Calculations on an N atom (in F2N; bonded to 2 F, and to Ge of the surface) of reacted NF3 (split into F2N (on Ge) and F (on Ge)) on clean Ge(100)-p(2×2) with buckled dimers (coverage 0.78 per nm²) with r²SCAN ΔSCF on r²SCAN+rVV10 geometries (remark: not checked against measurements; other products may be lower) yield an initial-state part of the N 1s shift (relative to N bonded to 3 F in gaseous NF3) of -4.13 eV. With RPBE ΔSCF on r²SCAN+rVV10 geometries, we obtain for a C atom (in C2F3O; bonded to O and C, and to Co of the surface) of reacted CF3COOH (split into OH (on Co and Si) and C2F3O (on Co and Si)) on clean CoSi2(111) with the surface stacking sequence Si/Co/Si (coverage 0.91 per nm²) (remark: its lab check passed, but had no case like this; other products may be lower) a core-level C 1s binding energy (from the Fermi level, calibrated to one measured line) of 284.97 eV. Calculations on the gas-phase reaction Al(C2H5)2F → Al(C2H5)(CH2)F + CH3 with rev-vdW-DF2//PBE0-D3(BJ) (remark: not checked against measurements) yield a reaction enthalpy at 298 K of 341.9 kJ/mol. With DFT-PBEsol, we obtain for Ruddlesden-Popper-type Sr5Ti4O13 ((001) film at -3% biaxial strain, space group Ccce) (remark: not checked against measurements) a lowest zone-center optical phonon (44-atom cell, no LO-TO splitting) of 65 cm-1 and a highest zone-center optical phonon (44-atom cell, no LO-TO splitting) of 865 cm-1. Calculations on the reaction In(PMe3)* + 3 F* → In vacancy + InF3(PMe3)(g) at a top In atom (originally bonded to 6 F) on InF3(01-12) facet (1.17 nm² cell) with r²SCAN+rVV10 (remark: not checked against measurements) yield a desorption energy of the etch product of 4.96 eV. With HSE06 on r²SCAN geometries, we obtain for an O atom (bonded to 3 In; 3.29 Å from the defect) at an O vacancy (charge 0; the missing O was bonded to 2 In, 1 Ga and 1 Zn; nearest metals Ga at 2.0 Å, Zn at 2.5 Å, In at 2.6 Å, In at 2.9 Å and Zn at 3.3 Å) in InGaZnO4 in a low-density amorphous state at 4.75 g/cm³ (remark: such values missed their lab check; a learned potential made the glass) a quadrupole coupling C_Q of ¹⁷O of 5.88 MHz. With DFT-r2SCAN, we obtain for an O atom (bonded to 3 In and 1 Ga; 2.81 Å from the defect) at an O vacancy (charge 0; the missing O was bonded to 3 In and 1 Ga; nearest metals In at 2.1 Å, In at 2.1 Å, Ga at 2.2 Å, In at 2.4 Å and In at 2.6 Å) in amorphous In-Ga-Zn oxide (In:Ga:Zn = 3:1:1) (remark: such values missed their lab check; a learned potential made the glass; it may ionize in a larger cell; the sign means little, as η is near 1) a quadrupole coupling C_Q of ¹⁷O of -3.31 MHz and a field-gradient asymmetry η of 0.94. With HSE06 on r²SCAN geometries, we obtain for an O atom (bonded to 2 In and 1 Zn; 2.77 Å from the defect) at an O vacancy holding one H (charge +1; as H on metal; the missing O was bonded to 1 In and 2 Zn; nearest metals In at 1.8 Å, Zn at 2.1 Å, Zn at 2.7 Å, In at 3.6 Å and In at 3.6 Å) in a-In-Zn-O (cation ratio In:Zn = 5:1) (remark: such values missed their lab check; a learned potential made the glass) a quadrupole coupling C_Q of ¹⁷O of 5.27 MHz.